First-principles data

| Formula | System | Functional | Remark | Result |
|---|---|---|---|---|
| the reaction Si2H6* → 2 SiH3* on Si-terminated NbSi2(10-12) precovered with 7.8 CH3 per nm² | 1.53 nm² cell | optB88-vdW//rev-vdW-DF2 | not checked against measurements; the surface itself rearranges; an adsorbed state may be short-lived; it may split as it lands; the layer rearranges into a higher form than its reference, and a lower one may exist; may include a further rebuilding of the surface | reaction energy (each species adsorbed separately) -0.17 eV |
| step in which adsorbed WBr5 and adsorbed B react to give adsorbed WBr4 and adsorbed BBr on W(110) | - | r2SCAN+rVV10//rev-vdW-DF2 | this method puts whole depositions too far uphill | reaction energy (each species adsorbed separately) -0.27 eV |
| bond scission of adsorbed AlF2 that gives AlF* and F* on platinum (111) | - | optB88-vdW//rev-vdW-DF2 | this method puts whole depositions too far uphill | reaction energy (each species adsorbed separately) 1.51 eV |
| the reaction Al(dmap)(CH3)* → Al(dmap)* + CH3* on Al-terminated NiAl(100) | dmap: 1-dimethylamino-2-propoxide | RPBE//rev-vdW-DF2 | this method puts whole depositions too far uphill | reaction energy (each species adsorbed separately) -0.46 eV |
| NH3* → NH2* + H* on Ru(0001) with 1.9 Me-amd per nm² | 1.59 nm² cell, Me-amd: N,N'-dimethylacetamidinate | rev-vdW-DF2 | not checked against measurements | reaction energy (each species adsorbed separately) -0.11 eV |
| otherwise clean 2×1-reconstructed Si(001) with one C atom at the closest like top site that shares no bond with the site | reaction PH2* → PH* + H* (decomposition of an adsorbed fragment; the group's H moves to a surface Si atom that is two bonds from its site) at the two atoms of one dimer (Si-PH2 and Si-H), cell cross-section 2.36 nm² parallel to the surface | r2SCAN+rVV10 | not checked against measurements; a bare dimer is flat rather than buckled in some state | reaction energy 0.18 eV; reaction energy (to the product, at the best site found) -0.52 eV |
| (110) RuAl with 4.0 F nm⁻² on its terrace | etch step *RuF + *F → RuF2(g) (the Ru is an adatom, and takes F from the terrace), simulation cell with a 1.00 nm² cross-section parallel to the surface | rev-vdW-DF2//r2SCAN+rVV10 | not checked against measurements; its electronic state is in doubt; r2SCAN+rVV10's magnetism here may be an artefact | reaction energy (to the adsorbed products, before desorption) 1.12 eV; reaction energy (to the adsorbed product in its lowest form found) 0.28 eV |
| the reaction N2H4* → NH2NH* + H* on Ir(211) precovered with 1.6 (MeCp) per nm² | 1.82 nm² cell | rev-vdW-DF2 | not checked against measurements | reaction energy (each species adsorbed separately) -0.67 eV |
| the reaction BH3* → BH2* + H* on Rh(111) precovered with 2.5 Me-amd per nm² | 1.57 nm² cell, Me-amd: N,N'-dimethylacetamidinate | r2SCAN+rVV10//rev-vdW-DF2 | not checked against measurements; the slab's lower magnetic state isn't used | reaction energy (each species adsorbed separately) -0.13 eV |
| reaction Co(iPr-dad)2* → Co(iPr-dad)* + iPr-dad* on Co/Si-terminated CoSi2(110) | iPr-dad: 1,4-diisopropyl-1,4-diazabutadiene | r2SCAN+rVV10//rev-vdW-DF2 | this method puts whole depositions too far uphill | reaction energy (each species adsorbed separately) -4.28 eV |
| non-crystalline SiO2 with free OH at an areal density of 1.4 nm⁻² | etch step (*O)SiF3 + HF(g) + NH3(g) → *OH + NH3(g) + SiF4(g) (HF breaking the last Si-O back bond, with NH3 as the proton's relay; once the site has reacted with 2 HF), Si center with bond distances of 1.56, 1.57 and 1.58 Å to F and 1.59 Å to O before reaction, 1.59 Å bond cleaved, 1.45 nm² simulation cell | r2SCAN+rVV10 | not checked against measurements; one patch of a glass that a learned potential made; one site of one small amorphous model; the product is barely a minimum; the surface is metastable, as it has a lower form | reaction energy (from the separated reactants to the adsorbed products, before desorption) -1.19 eV; desorption energy of both gaseous products 1.23 eV |
| reaction Hf(CH3O)(MeCp)2(CH3)(NH2)* → Hf(CH3O)(MeCp)2(NH2)* + CH3* on Hf/N-terminated HfN(100) | - | rev-vdW-DF2 | this method puts whole depositions too far uphill | reaction energy (each species adsorbed separately) -1.14 eV |
| GaN(0001) with a mixed termination of 75% Ga–OH and 25% Ga–H2O | etch step *Ga + *OH + HBr(g) → *Ga-Br + H2O(g) (HBr turning OH into H2O), simulation cell with a 1.05 nm² cross-section parallel to the surface | ωB97M-V//r2SCAN+rVV10 | not checked against measurements; other bonds change too; the polar slab has an unscreened field; the surface is metastable, as it has a lower form | reaction energy (from the separated reactants to the separated products) -0.49 eV; reaction energy (from the separated reactants to the adsorbed products, before desorption) -0.59 eV |
| CHNH* → HCN* + H* on the Al-terminated D0₂₃ ZrAl3(110) surface | - | optB88-vdW//rev-vdW-DF2 | not checked against measurements | reaction energy (each species adsorbed separately) 0.10 eV |
| dissociation of adsorbed SiCl3I into adsorbed SiCl2I and Cl on Ni/Si-terminated NiSi(010) (b < a < c setting) | - | RPBE//rev-vdW-DF2 | not checked against measurements | reaction energy (each species adsorbed separately) -1.00 eV |
| the reaction CH3CH2OH* + I* → CH3CH2O* + HI* on Mo(110) precovered with 5.3 I per nm² | 1.12 nm² cell | RPBE//rev-vdW-DF2 | not checked against measurements; the layer rearranges into a higher form than its reference, and a lower one may exist | reaction energy (each species adsorbed separately) 1.13 eV |